When electrons in Hg2GeSiAs4 in I-4 is calculated with HSE06+SOC, the peak relaxation-time-normalized power factor at 300 K is 0.46 ×10¹⁰ W/(m K² s).
We ran HSE06 on a N interstitial (N_{i}) in Y5ScN6 in C2/m and found that its (+/0) charge transition level above the VBM is 0.49 eV, its (+/0) charge transition level below the CBM is 0.58 eV, its (0/-) charge transition level above the VBM is 0.49 eV and its (0/-) charge transition level below the CBM is 0.58 eV.
When ordered Mg0.25Hg0.75Br2 in R-3m is calculated with r2SCAN+rVV10, the Hg quadrupolar coupling magnitude is 29.5 MHz and the highest Hg NQR frequency is 14.8 MHz.
When Cs2Ce2HfS6 in C2/m is calculated with r2SCAN+rVV10 shifted to the HSE06 gap, the photon energy hν at the 1 per micron onset of direct absorption is 2.94 eV, the calculated E_onset − Eg is 0.16 eV, the photon energy hν at the 10 per micron onset of direct absorption is 5.27 eV, the direct contribution to the absorption coefficient at 589 nm is 0.00 per μm and the ideal solar cell efficiency for a 0.5 μm thick absorber with direct absorption only is 4.7 %.
When La2IrPt3As4 in P-4m2 is calculated with r²SCAN, the electric field gradient Vzz at Ir is -19.3 ×10²¹ V/m² and the electric field gradient asymmetry η at the iridium nucleus is 0.00.
When Ir2MoIn in P4/mmm is calculated with r²SCAN, the electric field gradient Vzz at Ir is 12.5 ×10²¹ V/m², the electric field gradient asymmetry η at the iridium nucleus is 0.00, the Ir quadrupolar coupling magnitude is 247 MHz and the highest Ir NQR frequency is 124 MHz.
When Gd2MgIrO6 in P2_1/c is calculated with r²SCAN, the electric field gradient Vzz at Ir is -28.5 ×10²¹ V/m², the electric field gradient asymmetry η at the iridium nucleus is 0.20, the Ir quadrupolar coupling magnitude is 561 MHz and the highest Ir NQR frequency is 283 MHz.
We ran r²SCAN on La3PtSn3 in C2/m and found that its electric field gradient Vzz at Pt is 13.6 ×10²¹ V/m² and its electric field gradient asymmetry η at the platinum nucleus is 0.45.
We ran r2SCAN+rVV10 on NbAs(001) (I4_1md)/GaN(110) (F-43m) (remark: this method failed a lab check: work of separation) and found that its work of separation is 1.18 J/m^2.
We ran r²SCAN on LaFeAl3 in Pm-3m (remark: The state that began with all its spins parallel has lost its moments, and lies 38 meV per spin above this order in r2SCAN, which is far less than parallel spins do in the model. So its spins don't follow the model, and none of these values can be relied on) and found that its Curie–Weiss θ is -48 K.
We ran r²SCAN on the 193Ir Mössbauer spectrum of YZrIrO6 in P-31c and found that its Ir quadrupole splitting is 3.07 mm/s, its electric field gradient Vzz at Ir is 19.7 ×10²¹ V/m² and its electric field gradient asymmetry η at the iridium nucleus is 0.25.
We ran r²SCAN on Ca10(PO4)6Se in P-3 (at a temperature of 300 K) and found that its Γ_4ph as a percentage of Γ_total for heat-carrying phonons is 14 and its 100 × κC/(κP + κC) is 43.